Calculated properties

Compound, Symmetry, Case, Functional, Remark, Electron effective mass [m0]
beta-SnSe, -, +2% [001] uniaxial strain, r2SCAN+rVV10, -, 0.20
ordered Mg0.5Cd0.25Hg0.25Te, #82, under biaxial strain of -1.5% in the (001) plane, HSE06, -, 0.14
ordered Al0.5Ga0.5PTe2Se2, #1, "ε = +1% along [100], all other strain components zero", r2SCAN, -, 0.63
C6H8B2Te4, #2, at a pressure of 0.5 GPa, LDA, -, 1.45
β-tetrathiafulvalene (C6H4S4), -, at a pressure of 1 GPa, PBEsol+D3(BJ), doubtful, 2.76
Pb3Cd2S5, #139, under biaxial strain of +0.75% in the (100) plane, LDA, -, 0.23
ordered Ga0.8Al0.2P0.4As0.6, #44, -, PBEsol, -, 0.08
As2S2Se, #160, +1% biaxial (0001) strain at constant perpendicular cell length, HSE06+D3, -, 0.19
Zn3Cd3S5Se, #1, -, r2SCAN, -, 0.16
Yb2O2S, #164, at a pressure of 3 GPa, r2SCAN, -, 0.65
PbZn5Se6, P3m1, -, r2SCAN+D3(BJ), -, 0.82
Al2SSe2, #109, -2.4% [110] uniaxial strain, rSCAN, -, 0.42
C11H8BrN3O, #2, -, rVV10, doubtful, 3.00
Cs2SnBrI3, #107, -, r2SCAN, -, 0.17
Bi2Si2O7, #12, under biaxial strain of -0.5% in the (001) plane, PBEsol, -, 0.70
RbLiGeF6, #149, -, r2SCAN, -, 0.69
LiSr2AuO4, #123, under biaxial strain of -2% in the (001) plane, mBJ, -, 1.31
Cl, #64, at a pressure of 3 GPa, TASK, doubtful, 5.84
Cu2CdSiSe2Te2, #5, "ε = -3% along [001], all other strain components zero", r2SCAN, -, 0.11
C3H6O, #14, -, r2SCAN+rVV10, -, 3.04
InTaO4, #63, under biaxial strain of -1.6% in the (001) plane, HSE06, -, 0.56
alpha-GeSe, -, "ε = +1.5% along [010], all other strain components zero", TM, -, 0.27
SrIn2CdCl6, R3, -, HSE06, -, 0.79
Li3VSSe3, #160, -, MS-B86bl, -, 2.52
CaNiF5, Immm, -, r2SCAN, doubtful, 2.11
Mg8TiSi3S16, #6, -, PBEsol, -, 2.61
monoclinic CaSi2O5, -, -, PBEsol, -, 0.44
Sr4Zr3O10, #139, "ε = +3% along [100], all other strain components zero", SCAN, -, 0.55
IrTe6Br3, #167, +0.75% [0001] uniaxial strain, r2SCAN+rVV10, -, 0.35
ordered Al0.5Ga0.5Te, #8, -, TASK, doubtful, 0.34
LuBiO3, #161, -, HSE06, -, 0.65
CsKPdSe2, #44, -, PBEsol, -, 0.70